Computed values

Calculations on an O atom (in Cl3HfOZn; bonded to Zn and Hf) of the adsorbed product of the step Zn-O-H* + HfCl4 → Zn-O-HfCl3* + HCl (earlier: ZnMe2 binds at O-H and loses Me as CH4, then H2O replaces the grafted group's Me with OH, releasing CH4) on (101) face of alpha-cristobalite SiO2 carrying 4.9 hydroxyls per square nanometre as single silanols (adsorbed at an areal density of 0.61/nm²) with r2SCAN ΔSCF on r2SCAN+rVV10 geometries (remark: not checked against measurements; the product may have lower forms) yield a core-level O 1s binding-energy shift (relative to O bonded to 2 H in gaseous H2O) of -3.42 eV, an initial-state part of the O 1s shift (relative to O bonded to 2 H in gaseous H2O) of 0.17 eV and a final-state (screening) part of the O 1s shift (relative to O bonded to 2 H in gaseous H2O) of -3.59 eV.
With r2SCAN ΔSCF, we obtain for a Ru interstitial (Ru_i) in sapphire (aluminum(III) oxide) (charge +2, atom: O with 4 Al at 1.89 to 2.07 Å and 1 Ru at 2.05 Å, 2.0 Å from the defect) (remark: such values missed their lab check) a core-level O 1s binding-energy shift (relative to the perfect crystal) of 1.22 eV, an initial-state part of the O 1s shift (relative to the perfect crystal) of 1.73 eV and a final-state (screening) part of the O 1s shift (relative to the perfect crystal) of -0.51 eV.
Calculations on an O atom (neighbours Zn at 1.97 Å (which has 4 O), Zn at 2.00 Å (4 O), Zn at 2.02 Å (5 O), In at 2.11 Å (6 O)) in amorphous In-Zn mixed oxide with a molar In-to-Zn ratio of 1:3 (undefected host, quenched structure no. 1) with r2SCAN ΔSCF (remark: not checked against measurements; a learned potential made the glass) yield a core-level O 1s binding-energy shift (relative to its element's mean in the defect-free film) of 0.07 eV.
With PBEsol ΔSCF on r2SCAN geometries, we obtain for a Pd-for-Hf substitution (Pd_Hf) in m-hafnium(IV) oxide (charge 0, atom: O with 1 Pd at 1.96 Å and 2 Hf at 2.07 to 2.10 Å, 2.0 Å from the defect) (remark: such values missed their lab check) a core-level O 1s binding-energy shift (relative to the same site in the perfect crystal) of 0.44 eV and a core-level O 1s binding-energy shift (relative to the mean over O's sites in the perfect crystal) of 0.21 eV.
With HSE06 ΔSCF on r2SCAN geometries, we obtain for a Sn-for-Ga substitution (Sn_Ga) in indium gallium zinc oxide (space group P2/m) (Ga and Zn ordered in rows, charge +1, atom: O with 1 Ga at 1.92 Å, 2 Zn at 2.04 Å and 1 Sn at 2.12 Å, 2.1 Å from the defect) (remark: such values missed their lab check) a core-level O 1s binding-energy shift (relative to the same site in the perfect crystal) of 0.97 eV and a core-level O 1s binding-energy shift (relative to the mean over O's sites in the perfect crystal) of 1.03 eV.
With r2SCAN ΔSCF on r2SCAN+rVV10 geometries, we obtain for an O atom (bonded to C and Ti, and to Si of the surface; one of 2 alike) of intact adsorbed Ti(OMe)4 on p(2×2) asymmetric-dimer reconstruction of clean Si(100) (adsorbed at an areal density of 0.85/nm²) (remark: not checked against measurements) a core-level O 1s binding-energy shift (relative to O bonded to C and Ti in gaseous Ti(OMe)4) of 1.06 eV, an initial-state part of the O 1s shift (relative to O bonded to C and Ti in gaseous Ti(OMe)4) of 2.87 eV and a final-state (screening) part of the O 1s shift (relative to O bonded to C and Ti in gaseous Ti(OMe)4) of -1.81 eV.
Calculations on an O atom (in O2Ru; bonded to Ru) of reacted RuO4 (split into O2Ru (on Ru) and 2 × O (on Ru)) on O-precovered Ru(0001) (0.25 ML, hcp sites, 2×2) (adsorbed at an areal density of 0.99/nm²) with RPBE ΔSCF on r2SCAN+rVV10 geometries (remark: not checked against measurements; other products may be lower) yield a core-level O 1s binding-energy shift (relative to O bonded to Ru in gaseous RuO4, after adding the adsorbate-free surface's work function) of -4.60 eV.
With r2SCAN ΔSCF, we obtain for an O atom (neighbours Ga at 1.80 Å (which has 4 O), In at 2.15 Å (5 O), In at 2.19 Å (5 O); 2.53 Å from the defect) at an O vacancy holding one H (charge +1; as H on metal; the missing O was bonded to 1 In, 2 Ga and 1 Zn; nearest metals Ga at 1.8 Å, Zn at 2.0 Å, Ga at 2.3 Å, In at 2.6 Å and In at 3.3 Å) in non-crystalline In–Ga–Zn oxide with [In]:[Ga]:[Zn] = 2:1:3 (remark: not checked against measurements; a learned potential made the glass; without the cell's charged background, about 0.2 eV higher per unit of positive charge) a core-level O 1s binding-energy shift (relative to its element's mean in the defect-free film) of -0.23 eV.
Calculations on an O atom (neighbours In at 2.12 Å (which has 5 O), In at 2.23 Å (6 O), In at 2.40 Å (6 O), In at 2.43 Å (6 O); 1.73 Å from the defect) at an O vacancy holding one H (charge +1; as H on metal; the missing O was bonded to 4 In; nearest metals In at 2.2 Å, In at 2.3 Å, In at 2.5 Å, In at 2.7 Å and Zn at 2.9 Å) in amorphous In-Zn mixed oxide with a molar In-to-Zn ratio of 5:1 with HSE06 ΔSCF on r2SCAN geometries (remark: not checked against measurements; a learned potential made the glass; without the cell's charged background, about 0.2 eV higher per unit of positive charge) yield a core-level O 1s binding-energy shift (relative to its element's mean in the defect-free film) of 0.10 eV.
Calculations on an O-for-As substitution (O_As) in zinc blende aluminium arsenide (charge -1, atom: O with 3 Al at 1.84 to 1.98 Å, part of the defect) with PBEsol ΔSCF on r2SCAN geometries (remark: such values missed their lab check) yield a core-level O 1s binding-energy shift (relative to O on As's site at charge +1) of -1.17 eV.
With PBEsol ΔSCF on r2SCAN+rVV10 geometries, we obtain for an O atom (bonded to C and Al; accepting 2 H bonds from N) of intact adsorbed AlMe2(OiPr) on AlN(0001) with 75% NH2 and 25% NH3 on the top-layer Al sites (adsorbed at an areal density of 1.00/nm²) (remark: not checked against measurements; the slab has an unscreened polarization field) a core-level O 1s binding-energy shift (relative to O bonded to C and Al in gaseous AlMe2(OiPr)) of -1.92 eV.
With r2SCAN ΔSCF, we obtain for an O atom (of a hydroxyl; neighbours In at 2.10 Å (which has 4 O), In at 2.21 Å (6 O); H at 0.983 Å; 0.98 Å from the defect) at interstitial H (charge -1; as a hydroxyl; nearest metals In at 2.6 Å, In at 2.8 Å, In at 2.8 Å, In at 2.9 Å and Ga at 3.0 Å) in amorphous In-Ga oxide (In:Ga = 3:1) (remark: a learned potential made the glass; the structure isn't a minimum in HSE06; it may ionize in a larger cell; metals trap two of the electrons, and in HSE06 such forms are almost never as stable as charge +1; includes a lasting rearrangement of the glass; without the cell's charged background, about 0.2 eV higher per unit of positive charge) a core-level O 1s binding-energy shift (relative to its element's mean in the defect-free film) of 0.38 eV.
With PBEsol ΔSCF on HSE06 geometries, we obtain for an O atom (bonded to 1 Zr at 2.08 Å and 2 Hf at 2.12 to 2.16 Å; 4.4 Å into the amorphous Hf0.5Zr0.5O2 from the SiO2/Hf0.5Zr0.5O2 interface nearest the channel's upper face) in a stack of Hf0.5Zr0.5O2/SiO2/Si(001) (remark: atoms' shifts narrowly missed their lab check; one small model of the interface; a final state kept from drawing electrons into an empty level; includes this model's interface dipole) a core-level O 1s binding-energy shift (relative to the mean line inside the amorphous SiO2 on the channel's upper face) of -1.69 eV, an initial-state part of the O 1s shift (relative to the mean line inside the amorphous SiO2 on the channel's upper face) of -0.24 eV and a final-state (screening) part of the O 1s shift (relative to the mean line inside the amorphous SiO2 on the channel's upper face) of -1.45 eV.
Calculations on an O atom (bonded to 2 Hf at 1.99 to 2.01 Å and 1 Ti at 2.36 Å; 2.0 Å from the defect's centre; 2.3 Å into the monoclinic HfO2(010) from the electrode's outer plane) at an O vacancy (4.2 Å into the monoclinic HfO2(010) from the electrode's outer plane) in a stack of monoclinic HfO2(010) between TiN(001) electrodes with PBEsol ΔSCF on r2SCAN geometries (remark: atoms' shifts narrowly missed their lab check; one small model of the interface; the stack has a lower, rebuilt form; atoms move off their sites; the shift's zero is unsure by a few tenths of an eV) yield a core-level O 1s binding-energy shift (relative to the mean line 3 to 5.5 Å from the metal in the monoclinic HfO2(010) without the defect) of -0.28 eV, an initial-state part of the O 1s shift (relative to the mean line 3 to 5.5 Å from the metal in the monoclinic HfO2(010) without the defect) of 0.07 eV and a final-state (screening) part of the O 1s shift (relative to the mean line 3 to 5.5 Å from the metal in the monoclinic HfO2(010) without the defect) of -0.35 eV.
With HSE06 ΔSCF, we obtain for an O atom (bonded to 2 Si at 1.62 Å with an angle of 147°; 3.3 Å from the defect's centre; 2.5 Å into the amorphous SiO2 from the Si/SiO2 interface at the channel's upper face) at a Si dangling bond (backed by two Si and one O) with added OH (charge 0; 0.2 Å into the amorphous SiO2 from the Si/SiO2 interface at the channel's upper face) in a stack of HfO2/SiO2/Si(001) (remark: atoms' shifts narrowly missed their lab check; one small model of the interface) a core-level O 1s binding-energy shift (relative to the same atom without the defect) of 0.15 eV.
With r2SCAN ΔSCF, we obtain for a F-for-O substitution (F_O) in cubic scandium sesquioxide (space group Ia-3) (charge +1, atom: O with 4 Sc at 2.02 to 2.18 Å, 4.2 Å from the defect) (remark: such values missed their lab check) a core-level O 1s binding-energy shift (relative to the perfect crystal) of 0.43 eV, an initial-state part of the O 1s shift (relative to the perfect crystal) of 0.39 eV and a final-state (screening) part of the O 1s shift (relative to the perfect crystal) of 0.04 eV.